* a-Al2O3 slab with 7.2 surface OH per nm², reaction CHO2* + H* → HCOOH at a full inhibitor layer of HCOOH (bound by HCOOH + OH* → CHO2* + H2O; 4.5 per nm²), A = 1.11 nm² per cell: transition-state theory on HSE06-D3(BJ)//r2SCAN+rVV10 (remark: r2SCAN+rVV10 missed its lab check on layers' densities and losses; one patch of a glass that a learned potential made; other bonds change too; the loss may only thin the layer; the slab has a lower form) lg(r_net / s⁻¹) per site, competing pathways excluded, T = 150 °C 0.2, lg(r_net / s⁻¹) per site, competing pathways excluded, T = 250 °C 3.1, lg(r_net / s⁻¹) per site, competing pathways excluded, T = 350 °C 4.8, lg(r_net / s⁻¹) per site, competing pathways excluded, T = 450 °C 6.0
* methyl-terminated amorphous SiO2 with residual OH (2.8 Si-CH3 and 1.4 OH per nm²), a model of SiOCH, reaction O-H* + HfCl4 → O-HfCl3* + HCl at a full inhibitor layer of (dimethylamino)trimethylsilane (bound by SiMe3(NMe2) + H* → SiC3H9* + C2H7N; 0.7 per nm²), at a gas pressure of 10 Pa, in a 1.45 nm² simulation cell: transition-state theory on rev-vdW-DF2//r2SCAN+rVV10 (remark: not checked against measurements; one patch of a glass that a learned potential made; the slab may have a lower form; with estimated vibrations) lg(r_net / s⁻¹) per site, competing pathways excluded, T = 150 °C -3.0, lg(r_net / s⁻¹) per site, competing pathways excluded, T = 250 °C -2.4, lg(r_net / s⁻¹) per site, competing pathways excluded, T = 350 °C -2.0
* a-HfO2 slab with 6.7 surface OH per nm², reaction O-[C3H7Cl2Si]* + Hf(NMe2)4 → O-Hf(NMe2)3* + [C3H7Cl2Si]NMe2* (Hf(NMe2)4 = tetrakis(dimethylamido)hafnium) at a full inhibitor layer of trichloro(propyl)silane (bound by Si(nPr)Cl3 + H* → SiC3H7Cl2* + HCl; 2.5 per nm²), at a gas pressure of 10 Pa, in a 1.19 nm² simulation cell: transition-state theory on HSE06-D3(BJ)//r2SCAN+rVV10 (remark: not checked against measurements; one patch of a glass that a learned potential made; other bonds change too; with estimated vibrations) lg(r_net / s⁻¹) per site, competing pathways excluded, T = 150 °C -30.8, lg(r_net / s⁻¹) per site, competing pathways excluded, T = 250 °C -26.2, lg(r_net / s⁻¹) per site, competing pathways excluded, T = 350 °C -23.0
* bare tungsten(110), reaction Hf(NMe2)4 → Hf(NMe2)3* + NMe2* (Hf(NMe2)4 = tetrakis(dimethylamido)hafnium) at a full inhibitor layer of ethanol (bound by EtOH → C2H5O* + ½ H2; 6.7 per nm²), at a gas pressure of 10 Pa, in a 1.48 nm² simulation cell: transition-state theory on rev-vdW-DF2//r2SCAN+rVV10 (remark: not checked against measurements; a higher saddle may lie on the way; a product has no bond to the surface, and might desorb; the inhibitors move aside, over an unknown barrier; the product can fall back, so it assumes a further step that takes 1 s; with estimated vibrations) lg(r_net / s⁻¹) per site, competing pathways excluded, T = 150 °C -48.6, lg(r_net / s⁻¹) per site, competing pathways excluded, T = 250 °C -41.2, lg(r_net / s⁻¹) per site, competing pathways excluded, T = 350 °C -37.6
* bare ruthenium(0001), reaction [C2H3O2]* + AlMe3 → Me* + [C2H3O2]AlMe2* (AlMe3 = trimethylaluminium) at a full inhibitor layer of acetic acid (bound by AcOH → C2H3O2* + ½ H2; 7.6 per nm²), at a gas pressure of 10 Pa, in a 1.57 nm² simulation cell: transition-state theory on rev-vdW-DF2//r2SCAN+rVV10 (remark: not checked against measurements; a chelated product may be lower; the product can fall back, so it assumes a further step that takes 1 s; with estimated vibrations) lg(r_net / s⁻¹) per site, competing pathways excluded, T = 150 °C -14.3, lg(r_net / s⁻¹) per site, competing pathways excluded, T = 250 °C -11.8, lg(r_net / s⁻¹) per site, competing pathways excluded, T = 350 °C -10.1
* amorphous Si3N4 with 4.3 NH2 and 4.3 NH per nm², reaction [C2HN3]H* + RuO4 → [C2HN3]ORuO2(OH)* at a full inhibitor layer of 1,2,4-triazole (bound by triazole + NH2* → C2H2N3* + NH3; 3.4 per nm²), less one molecule per cell,, 1.16 nm² cell, gas at 10 Pa: transition-state theory on optB88-vdW//r2SCAN+rVV10 (remark: not checked against measurements; its edge-sharing tetrahedra may be unusually reactive; one patch of a glass that a learned potential made; the slab has a lower form; with estimated vibrations) lg(r_net / s⁻¹) per site, competing pathways excluded, T = 150 °C -5.3, lg(r_net / s⁻¹) per site, competing pathways excluded, T = 250 °C -4.2, lg(r_net / s⁻¹) per site, competing pathways excluded, T = 350 °C -3.5
* bare copper(111), reaction Ru(dmbd)(CO)3 → Ru(dmbd)(CO)2* + CO* (Ru(dmbd)(CO)3 = tricarbonyl(2,3-dimethylbutadiene)ruthenium) at a full inhibitor layer of acetic acid (bound by AcOH → C2H3O2* + ½ H2; 6.7 per nm²), at a gas pressure of 10 Pa, in a 1.48 nm² simulation cell: transition-state theory on optB88-vdW//r2SCAN+rVV10 (remark: not checked against measurements; a higher saddle may lie on the way; a product has no bond to the surface, and might desorb; a surface atom is drawn up, over an unknown barrier; from a constrained structure, not a true saddle; the product can fall back, so it assumes a further step that takes 1 s; with estimated vibrations) lg(r_net / s⁻¹) per site, competing pathways excluded, T = 150 °C -32.2, lg(r_net / s⁻¹) per site, competing pathways excluded, T = 250 °C -29.2, lg(r_net / s⁻¹) per site, competing pathways excluded, T = 350 °C -27.2
* bare TiN(100) slab, reaction [C2H6N]* + Ru(dmbd)(CO)3 → [C2H6N]Ru(dmbd)(CO)2* + CO (Ru(dmbd)(CO)3 = tricarbonyl(2,3-dimethylbutadiene)ruthenium) at a full inhibitor layer of bis(dimethylamino)dimethylsilane (bound by SiMe2(NMe2)2 → SiC4H12N* + C2H6N*; 1.1 per nm²), less one molecule per cell,, at a gas pressure of 10 Pa, in a 1.78 nm² simulation cell: transition-state theory on rev-vdW-DF2//r2SCAN+rVV10 (remark: not checked against measurements; a lower path may exist; from a constrained structure, not a true saddle; with estimated vibrations) lg(r_net / s⁻¹) per site, competing pathways excluded, T = 150 °C -23.5, lg(r_net / s⁻¹) per site, competing pathways excluded, T = 250 °C -19.7, lg(r_net / s⁻¹) per site, competing pathways excluded, T = 350 °C -17.1